Computed values

the reaction Ta(CH3)3Cl2(g) + 5 Al(CH3)3(g) → Al3Ta(s) + 3/2 Al(CH3)2Cl(g) + 1/2 AlCl(g) + 15 CH3(g) was studied in ωB97M(2) with measured sublimation enthalpies and rev-vdW-DF2's formation energy of the solid (remark: the same calculation in ωB97M-V missed its lab check), where its heat of reaction at 298 K (ΔH) equals 24.46 eV. the reaction 2 RuCl4(g) + 7/2 Si2H6(g) → Ru2Si3(s) + 4 SiCl2(g) + 21/2 H2(g) was studied in CCSD(T) with measured sublimation enthalpies and rev-vdW-DF2's formation energy of the solid, where its heat of reaction at 298 K (ΔH) equals -10.41 eV. Within ωB97M(2) with measured sublimation enthalpies and rev-vdW-DF2's formation energy of the solid, the reaction Co(EtCp)2(g) + 2 Al(CH3)2Cl(g) + 11/2 H2(g) → CoAl(s) + Al(CH3)Cl2(g) + 7 C2H4(g) + 2 CH3(g) + CH4(g) (remark: the same calculation in ωB97M-V missed its lab check) is found to have a heat of reaction at 298 K (ΔH) of 5.28 eV. Within CCSD(T) with measured sublimation enthalpies and rev-vdW-DF2's formation energy of the solid, the reaction NiCp2(g) + 1/2 Si2H6(g) → NiSi(s) + 2 CpH(g) + 1/2 H2(g) is found to have a heat of reaction at 298 K (ΔH) of -1.50 eV. Within ωB97M(2) with measured sublimation enthalpies, the reaction 3 MoO2I2(g) + 4 CO(g) → Mo(s) + 2 MoOI3(g) + 4 CO2(g) (remark: the same calculation in ωB97M-V missed its lab check) is found to have a heat of reaction at 298 K (ΔH) of -2.23 eV. Within CCSD(T) with measured sublimation enthalpies and rev-vdW-DF2's formation energy of the solid, the reaction IrH(PF3)4(g) + 10 Al(CH3)2Cl(g) + 13 H2(g) → IrAl(s) + 5 Al(CH3)Cl2(g) + 4 AlF3(g) + 15 CH4(g) + 4 PH3(g) is found to have a heat of reaction at 298 K (ΔH) of -17.61 eV. Within ωB97M-V with measured sublimation enthalpies, the reaction 1/2 [RhCl3]2(g) + 1/2 B2H6(g) → Rh(s) + BCl3(g) + 3/2 H2(g) (remark: this method missed its lab check) is found to have a heat of reaction at 298 K (ΔH) of -4.02 eV. Within CCSD(T) with measured sublimation enthalpies and rev-vdW-DF2's formation energy of the solid, the reaction Pt(acac)2(g) + 2 SiH3Cl(g) → PtSi(s) + 2 CH3C(O)CHCCH2(g) + SiCl2(g) + 2 H2(g) + 2 H2O(g) (acac: acetylacetonate) is found to have a heat of reaction at 298 K (ΔH) of 1.54 eV. the reaction NiCp(NO)(g) + 2 SiH3N(CH3)2(g) → NiSi2(s) + 2 CH3NCH2(g) + 2 C2H2(g) + CO(g) + 9/2 H2(g) + 1/2 N2(g) was studied in ωB97M-V with measured sublimation enthalpies and rev-vdW-DF2's formation energy of the solid (remark: this method missed its lab check), where its heat of reaction at 298 K (ΔH) equals 2.43 eV. Within ωB97M-V with measured sublimation enthalpies and rev-vdW-DF2's formation energy of the solid, the reaction 3 AlH3(N(CH3)3)(g) + Ni(CO)4(g) → NiAl3(s) + 3 N(CH3)3(g) + 4 CO(g) + 9/2 H2(g) (remark: this method missed its lab check) is found to have a heat of reaction at 298 K (ΔH) of -0.38 eV. Within ωB97M-V with measured sublimation enthalpies, the reaction Ru(C2H5)Cp(CO)2(g) + 2 HCHO(g) → Ru(s) + 7/2 C2H2(g) + 4 CO(g) + 7/2 H2(g) (remark: this method missed its lab check) is found to have a heat of reaction at 298 K (ΔH) of 8.19 eV. Within ωB97M(2) with measured sublimation enthalpies and rev-vdW-DF2's formation energy of the solid, the reaction NbBr5(g) + Si2Cl6(g) + 11/2 H2(g) → NbSi2(s) + 5 HBr(g) + 6 HCl(g) (remark: the same calculation in ωB97M-V missed its lab check) is found to have a heat of reaction at 298 K (ΔH) of 5.39 eV. the reaction Ir(MeCp)(chd)(g) + 63/2 O3(g) → Ir(s) + 12 CO2(g) + 63/2 O2(g) + 15/2 H2O(g) (chd: 1,3-cyclohexadiene) was studied in ωB97M(2) with measured sublimation enthalpies (remark: the same calculation in ωB97M-V missed its lab check), where its heat of reaction at 298 K (ΔH) equals -126.37 eV. the reaction 5 Al(CH3)3(g) + TiF4(g) → TiAl(s) + 4 Al(CH3)2F(g) + 7 CH3(g) was studied in ωB97M(2) with measured sublimation enthalpies and rev-vdW-DF2's formation energy of the solid (remark: the same calculation in ωB97M-V missed its lab check), where its heat of reaction at 298 K (ΔH) equals 10.81 eV. the reaction TaCp(CO)4(g) + Si2Cl6(g) + 11/2 H2(g) → TaSi2(s) + 5/2 C2H4(g) + 4 CO(g) + 6 HCl(g) was studied in ωB97M-V with measured sublimation enthalpies and rev-vdW-DF2's formation energy of the solid (remark: this method missed its lab check), where its heat of reaction at 298 K (ΔH) equals 4.94 eV. the reaction Co(acac)3(g) + 13/2 SiH2Cl2(g) → CoSi2(s) + 9/2 SiCl2(g) + 9/2 C2H2(g) + 6 CO(g) + 21/2 H2(g) + 4 HCl(g) (acac: acetylacetonate) was studied in ωB97M(2) with measured sublimation enthalpies and rev-vdW-DF2's formation energy of the solid (remark: the same calculation in ωB97M-V missed its lab check), where its heat of reaction at 298 K (ΔH) equals 25.14 eV.